Computed values

LDA gives molybdenum trichloride in Pm-3m, no. 221 a reflectance at 589 nm of 64.42 %, a refractive index at 589 nm of 0.219, an extinction coefficient at 589 nm of 0.987, a refractive index at 193 nm of 1.306 and an extinction coefficient at 193 nm of 1.116.
r²SCAN+rVV10 gives α-AuTi ((110) in-plane biaxial strain of +3%) a reflectance at 589 nm of 58.19 %, a refractive index at 589 nm of 3.143, an extinction coefficient at 589 nm of 3.592, a refractive index at 193 nm of 1.535 and an extinction coefficient at 193 nm of 2.277.
PBEsol gives BaCuNiO$_5$Y in P4mm, no. 99 a reflectance at 589 nm of 42.51 %, a refractive index at 589 nm of 1.363, a refractive index at 193 nm of 2.128 and an extinction coefficient at 193 nm of 0.701.
SCAN predicts that MoPbV$_2$ in Ama2, no. 40 has a reflectance at 589 nm of 61.41 %, a refractive index at 589 nm of 3.825, an extinction coefficient at 589 nm of 4.045, a refractive index at 193 nm of 1.941 and an extinction coefficient at 193 nm of 2.212.
r2SCAN predicts that TiAl3 in Fm-3m has a reflectance at 589 nm of 75.46 %, a refractive index at 589 nm of 1.771, an extinction coefficient at 589 nm of 4.603, a refractive index at 193 nm of 0.667 and an extinction coefficient at 193 nm of 2.786.
PBEsol predicts that cubic zinc peroxide (+2% axial strain in the [110] direction) has a reflectance at 589 nm of 13.99 %, a refractive index at 589 nm of 2.195, an extinction coefficient at 589 nm of 0.000, a refractive index at 193 nm of 2.141 and an extinction coefficient at 193 nm of 0.565.
r2SCAN gives platinum monogermanide in P6$_3$/mmc, no. 194 a reflectance at 589 nm of 60.76 %, a refractive index at 589 nm of 2.185 and an extinction coefficient at 193 nm of 2.291.
PBEsol predicts that As$_4$BiLa$_5$ in I4/mmm, no. 139 (uniaxially strained by -3% along [110], zero transverse strain) has a reflectance at 589 nm of 35.33 %, a refractive index at 589 nm of 3.121, an extinction coefficient at 589 nm of 1.524, a refractive index at 193 nm of 1.305 and an extinction coefficient at 193 nm of 2.464.